First-principles data

MgZn2O3 in Cm; PBE; shortest distance from Mg to its first shell of neighbours: 1.979 Å; longest distance from Mg to its first shell of neighbours: 2.002 Å